Simulation summary

gamma-TiAl (P4/mmm), at 3 GPa / GGA-PBEsol / lowest optical-branch frequency at the BZ center (negative for an imaginary mode) 281.5 cm-1